First-principles data

crystal & symmetry & system & functional & result \\
\hline
NbHf$_{2}$CN$_{2}$ & I4mm, #107 & Ti-on-Hf substitution (Ti$_{Hf}$) (next to 4 C and 2 N), site fraction 1/10 & DFT (r2SCAN) & D(E) averaged from about 0.4 eV below to about 0.4 eV above E$_{F}$ 0.303 states/eV per atom \\
TiAg2Al & - & (110) film, about 8 Å thick, with Ta for the outermost Ti & hybrid DFT (HSE06) & D(E) averaged from about 0.2 eV below to about 0.2 eV above E$_{F}$ 0.477 states/eV per atom \\